DFT results

We ran rev-vdW-DF2 on gaseous Hg2I4 in the saturated vapor over solid HgI2 (layered structure, space group I41/amd, 8 formula units per primitive cell) (remark: this method missed its lab check on differences between like compounds; melting and decomposition are ignored; this functional's sublimation energies depend on the pseudopotentials) and found that its vapour-phase mole fraction at the temperature where the vapour pressure reaches 1 Torr is 2.9e-05. We ran r²SCAN-D4//rev-vdW-DF2 on solid Ca(C13H22N)2 (C13H22N has SMILES Cc1c(C)c(CCN(C)C)[c-](C)c1C) (molecular crystal, space group R-3c, 6 formula units per primitive cell, hypothetical packing copied from the Ba analogue) (remark: the same calculation in rev-vdW-DF2 missed its lab check on differences between like compounds) and found that its static sublimation energy without vibrational contributions is 136.4 kJ mol⁻¹, its ΔH$_{sub}$(298 K) estimated as ΔE$_{static}$ − 2RT is 131.4 kJ mol⁻¹ and its DFT-D4 dispersion term in the electronic sublimation energy is 85.9 kJ mol⁻¹. When a Si atom (bonded to 4 O at 1.61 to 1.62 Å; 4.3 Å into the amorphous SiO2 from the electrode's outer plane) in a stack of a-SiO$_{2}$ with Pt(111) top and bottom electrodes is calculated with LAK ΔSCF on r²SCAN geometries (remark: atoms' shifts narrowly missed their lab check; one small model of the interface; the stack has a lower, rebuilt form; the oxide's binding energies are probably too high), the Fermi-level-referenced Si 2p binding energy (calibrated with one measured line) is 103.26 eV. We ran DD-r²SCAN on Hg on Ti's site in tetragonal SrTiO3 [I4/mcm] (net spin 1 μB at charge -1 and 0 μB at charge -2) (remark: one charge is never the lowest (negative U); depends on the cell's size; may include a distortion of the host itself) and found that its ΔQ (-1/-2) is 3.67 amu^½ Å and its maximum displacement of any atom between the q = -1 and q = -2 geometries is 0.35 angstrom.